Computed values

Task: estimate the hybrid DFT (HSE06) result for Cd₃Te₂S [Cc].
Answer: electron complexity factor (HSE06) 0.9, HSE06 conduction-band effective mass in the light-mass direction 0.12 mₑ, HSE06 electron effective mass along the heaviest direction 0.12 mₑ, minimum vertical separation between the two lowest conduction bands near the CBM (HSE06) 1.23 eV, assured electron complexity factor (HSE06) 0.9 and assured m*_DOS,e (HSE06) 0.12 mₑ

Q: What does hybrid DFT (HSE06) give for ScAsSe₂S [Pnma]?
A: The electron complexity factor (HSE06) is 3, the HSE06 conduction-band effective mass in the light-mass direction is 0.28 mₑ, the HSE06 electron effective mass along the heaviest direction is 2.18 mₑ, the minimum vertical separation between the two lowest conduction bands near the CBM (HSE06) is 0.00 eV, the assured electron complexity factor (HSE06) is 3 and the assured m*_DOS,e (HSE06) is 1.35 mₑ.

Task: estimate the hybrid DFT (HSE06) result for indium thioiodide [R3m].
Answer: electron complexity factor (HSE06) 3.1, HSE06 conduction-band effective mass in the light-mass direction 0.40 mₑ, HSE06 electron effective mass along the heaviest direction 0.49 mₑ, minimum vertical separation between the two lowest conduction bands near the CBM (HSE06) 2.88 eV, assured electron complexity factor (HSE06) 3.1 and assured m*_DOS,e (HSE06) 0.90 mₑ

Task: estimate the hybrid DFT (HSE06) result for Ga₂ZnGeN₄ [Pmn2₁].
Answer: electron complexity factor (HSE06) 1, HSE06 conduction-band effective mass in the light-mass direction 0.20 mₑ, HSE06 electron effective mass along the heaviest direction 0.23 mₑ, minimum vertical separation between the two lowest conduction bands near the CBM (HSE06) 2.46 eV, assured electron complexity factor (HSE06) 1 and assured m*_DOS,e (HSE06) 0.21 mₑ

Task: estimate the hybrid DFT (HSE06) result for ordered Ga₀.₅Al₀.₅Ge₀.₅Si₀.₅As [P3m1].
Answer: electron complexity factor (HSE06) 7.7, HSE06 conduction-band effective mass in the light-mass direction 0.33 mₑ, HSE06 electron effective mass along the heaviest direction 0.39 mₑ, minimum vertical separation between the two lowest conduction bands near the CBM (HSE06) 0.40 eV, assured electron complexity factor (HSE06) 7.7 and assured m*_DOS,e (HSE06) 1.36 mₑ

Task: estimate the hybrid DFT (HSE06) result for Sn₂Be₃P₄Se [I-4m2].
Answer: electron complexity factor (HSE06) 2.6, HSE06 conduction-band effective mass in the light-mass direction 0.49 mₑ, HSE06 electron effective mass along the heaviest direction 0.51 mₑ, minimum vertical separation between the two lowest conduction bands near the CBM (HSE06) 0.17 eV, assured electron complexity factor (HSE06) 2.6 and assured m*_DOS,e (HSE06) 0.95 mₑ

Q: What does hybrid DFT (HSE06) give for AlScCO [R-3m]?
A: The electron complexity factor (HSE06) is 6.1, the HSE06 conduction-band effective mass in the light-mass direction is 0.35 mₑ, the HSE06 electron effective mass along the heaviest direction is 2.33 mₑ, the minimum vertical separation between the two lowest conduction bands near the CBM (HSE06) is 0.70 eV, the assured electron complexity factor (HSE06) is 6.1 and the assured m*_DOS,e (HSE06) is 1.61 mₑ.

Q: What does hybrid DFT (HSE06) give for InCd₂AgS₄ [Cm]?
A: The electron complexity factor (HSE06) is 0.9, the HSE06 conduction-band effective mass in the light-mass direction is 0.17 mₑ, the HSE06 electron effective mass along the heaviest direction is 0.19 mₑ, the minimum vertical separation between the two lowest conduction bands near the CBM (HSE06) is 1.31 eV, the assured electron complexity factor (HSE06) is 0.9 and the assured m*_DOS,e (HSE06) is 0.17 mₑ.

Q: What does hybrid DFT (HSE06) give for germanium ditelluride [I-42d]?
A: The electron complexity factor (HSE06) is 1.8, the HSE06 conduction-band effective mass in the light-mass direction is 0.44 mₑ, the HSE06 electron effective mass along the heaviest direction is 0.45 mₑ, the minimum vertical separation between the two lowest conduction bands near the CBM (HSE06) is 0.00 eV, the assured electron complexity factor (HSE06) is 1.8 and the assured m*_DOS,e (HSE06) is 0.67 mₑ.

Task: estimate the hybrid DFT (HSE06) result for RhVGe [F-43m].
Answer: electron complexity factor (HSE06) 3.4, HSE06 conduction-band effective mass in the light-mass direction 0.49 mₑ, HSE06 electron effective mass along the heaviest direction 0.49 mₑ, minimum vertical separation between the two lowest conduction bands near the CBM (HSE06) 0.38 eV, assured electron complexity factor (HSE06) 3.4 and assured m*_DOS,e (HSE06) 1.10 mₑ

Task: estimate the hybrid DFT (HSE06) result for GaHg₂CuS₄ [I-4].
Answer: electron complexity factor (HSE06) 0.9, HSE06 conduction-band effective mass in the light-mass direction 0.12 mₑ, HSE06 electron effective mass along the heaviest direction 0.13 mₑ, minimum vertical separation between the two lowest conduction bands near the CBM (HSE06) 2.22 eV, assured electron complexity factor (HSE06) 0.9 and assured m*_DOS,e (HSE06) 0.12 mₑ

Q: What does hybrid DFT (HSE06) give for Ag2ZnSnS4 [I-42m]?
A: The electron complexity factor (HSE06) is 0.9, the HSE06 conduction-band effective mass in the light-mass direction is 0.18 mₑ, the HSE06 electron effective mass along the heaviest direction is 0.23 mₑ, the minimum vertical separation between the two lowest conduction bands near the CBM (HSE06) is 2.07 eV, the assured electron complexity factor (HSE06) is 0.9 and the assured m*_DOS,e (HSE06) is 0.19 mₑ.

Task: estimate the hybrid DFT (HSE06) result for ordered Ge₀.₅Si₀.₅As [Cm].
Answer: electron complexity factor (HSE06) 3.4, HSE06 conduction-band effective mass in the light-mass direction 0.21 mₑ, HSE06 electron effective mass along the heaviest direction 1.59 mₑ, minimum vertical separation between the two lowest conduction bands near the CBM (HSE06) 0.57 eV, assured electron complexity factor (HSE06) 3.4 and assured m*_DOS,e (HSE06) 0.83 mₑ

Q: What does hybrid DFT (HSE06) give for dibismuth tritelluride [R-3m]?
A: The electron complexity factor (HSE06) is 8.4, the HSE06 conduction-band effective mass in the light-mass direction is 0.09 mₑ, the HSE06 electron effective mass along the heaviest direction is 0.31 mₑ, the minimum vertical separation between the two lowest conduction bands near the CBM (HSE06) is 0.47 eV, the assured electron complexity factor (HSE06) is 8.4 and the assured m*_DOS,e (HSE06) is 0.50 mₑ.

Q: What does hybrid DFT (HSE06) give for ordered BeSn₀.₅Si₀.₅P₂ [P-4m2]?
A: The electron complexity factor (HSE06) is 1, the HSE06 conduction-band effective mass in the light-mass direction is 0.24 mₑ, the HSE06 electron effective mass along the heaviest direction is 0.42 mₑ, the minimum vertical separation between the two lowest conduction bands near the CBM (HSE06) is 0.43 eV, the assured electron complexity factor (HSE06) is 1 and the assured m*_DOS,e (HSE06) is 0.33 mₑ.

Q: What does hybrid DFT (HSE06) give for ScSb₃Te₆ [R-3m]?
A: The electron complexity factor (HSE06) is 3.1, the HSE06 conduction-band effective mass in the light-mass direction is 0.28 mₑ, the HSE06 electron effective mass along the heaviest direction is 9.02 mₑ, the minimum vertical separation between the two lowest conduction bands near the CBM (HSE06) is 0.01 eV, the assured electron complexity factor (HSE06) is 3.1 and the assured m*_DOS,e (HSE06) is 0.86 mₑ.